{"compound": "VAgGa", "space_group": "P4/nmm", "system": "Cr substituting for V, 1 in 8", "method": "PET-OMat-S (machine-learned potential)", "substitution energy [eV]": 0.3}
{"compound": "Sr2PbO4-type cadmium stannate", "system": "Co_{Cd}, site fraction 1/8", "method": "GGA-PBEsol", "substitution energy [eV]": 1.7}
{"compound": "ZnPtSr", "space_group": "P-6m2", "system": "Hg_{Zn}, site fraction 1/8", "method": "GAM", "substitution energy [eV]": 0.3}
{"compound": "FeB", "space_group": "Cmcm", "system": "Be substituting for Fe, 1 in 12", "method": "SevenNet-l3i5 (machine-learned potential)", "substitution energy [eV]": 0.8}
{"compound": "ZrGa2-type Al2Ti", "system": "Li_{Al} (site 1 of 3), site fraction 1/24", "method": "r²SCAN+rVV10", "remark": "doubtful: it includes the strain energy of another functional's geometry", "substitution energy [eV]": 0.8}
{"compound": "ZnKSb", "space_group": "P-6m2", "system": "In_{Zn}, site fraction 1/8", "method": "GGA-PBEsol", "substitution energy [eV]": 0.7}
{"compound": "Ge2N2O", "space_group": "Cm", "system": "Na_{Ge}, site fraction 1/12", "method": "HSE", "remark": "doubtful: it includes the strain energy of another functional's geometry", "substitution energy [eV]": 6.8}
{"compound": "Al5W", "space_group": "C2/c", "system": "Hf_{W}, site fraction 1/6", "method": "GGA-PBEsol", "substitution energy [eV]": -0.4}